PBEsol+D3(BJ) predicts that monoclinic Bi4SSe5 (Cm) has a hole effective mass (harmonic mean over directions) of 0.459 m_0.
HSE06+D3 predicts that AsSeCl (P21/m) has a theoretical bandgap of 1.5 eV.
BEEF-vdW gives a neutral N_i center in orthorhombic Ti4MgN5 (Immm) (vs. pure elements, 50 atoms/cell) (remark: doubtful: it includes the strain energy of another functional's geometry) an E_form of 4.4 eV.
EAM (force field) predicts that the (110) surface of tetragonal NiMoTi2 (P4/mmm) (6.6 Å thick) has a surface formation energy of 1.7 J/m².
r²SCAN gives a neutral V_C center (next to 4 Hf and 2 Ta) in orthorhombic Ta2Hf2C3N (Pmmm) (vs. pure elements, 32 atoms/cell) an E_form of 1.9 eV.
SevenNet-l3i5+D3(BJ) (machine-learned potential) predicts that monoclinic Al2In2As2PSb (Cm) has a mean atomic volume of 26 Å³ per atom.
LDA gives the (110) surface of tetragonal CoMoVTi (P4mm) (10.6 Å thick) an electron work function of 4.7 eV.
r²SCAN gives a Cu_Au center in orthorhombic AuBa (Pnma) (1 of 16 replaced) a DOS near EF (about ±0.4 eV) of 0.648 states/eV per atom.